r2SCAN+U predicts that orthorhombic Co7O2(AsO6)(AsO4) [Imma] has a hole eff. mass (a direction) of 9.4 m₀, a b-axis hole mass m_h,b of 16 m₀ and a hole mass parallel to the c-axis of 42 m₀.

r²SCAN gives monoclinic intermetallic ScPt2Sn2 [P2_1/m] a mean atomic volume of 20.7 Å3/atom.

r²SCAN gives rhombohedral AgSbF6 [R-3] a minimum antimony–fluorine bond distance d_min of 1.90 Å and a minimum silver–fluorine bond distance d_min of 2.45 Å.

r²SCAN gives monoclinic strontium calcium tin oxide (SrCa3Sn4O12) [Pm] a Pugh's ratio B/G of 1.88, a v_l of 6.99 km/s, a speed of sound (transverse waves) of 3.90 km/s, an average sound velocity of 4.34 km/s, a Debye temperature θ_D of 555 K and an amorphous limit of the lattice thermal conductivity of 1.5 W m⁻¹ K⁻¹.

r²SCAN predicts that B1 ZnSe has a real part of the dielectric constant at a wavelength of 633 nm of 12 and an optical dielectric constant (imaginary part, 633 nm) of 0.09.

r²SCAN gives tetragonal intermetallic Sr2LaPt4Sn3 [P-4m2] a strontium electric field gradient (V_zz) of 2.12 ×10²¹ V/m², a η_Q(Sr) of 0.17, a modulus of the strontium nuclear quadrupole coupling e²Qq/h of 15.7 MHz, a frequency of the uppermost Sr NQR line of 2.61 MHz, a lanthanum electric field gradient (V_zz) of 19.3 ×10²¹ V/m² and a η_Q(La) of 0.00.

r²SCAN predicts that Li2Cd2O3 [C2/m] has an average Bader charge of Li of 0.88 e, an average Bader charge of Cd of 1.18 e and an average Bader charge of O of -1.37 e.

HSE predicts that tetragonal intermetallic YRhAu2 [P4/mmm] has a calculated band gap including spin-orbit coupling of 0.00 eV.